Simulation summary

| compound | space group | theory | average electron effective mass [m0] | measured |
|---|---|---|---|---|
| FrAtCl2 | R-3m, #166 | r2SCAN+rVV10 | 0.88 | - |
| wurtzite boron phosphide | - | r2SCAN | 0.34 | BP (zincblende, F-43m): electron mass 0.67 m_e (300 K) |
| Rb3La2SmTe6 | C2/m, #12 | r2SCAN+rVV10 | 0.56 | - |
| PuP2O6F2 | C2/m, #12 | r2SCAN+rVV10 | 16.00 | - |
| Cs3Mo2I9 | P63/mmc | r2SCAN+U+rVV10 | 1.90 | - |
| NiMnTeO6 | P4_2nm, #102 | r2SCAN+U | 0.67 | - |
| NaCa2InF8 | Pmmm | r2SCAN | 0.77 | - |
| SnTa3(PO4)6 | R3, #146 | r2SCAN | 3.40 | - |
| Ba5OS4 | I4 | r2SCAN+rVV10 | 0.54 | - |
| ordered Cs0.5Na0.5BBr4 | P-3, #147 | r2SCAN+rVV10 | 1.20 | - |
| K2MnH9 | P-62m, #189 | r2SCAN | 3.30 | - |
| CsP3O8 | P-3 | r2SCAN | 0.59 | - |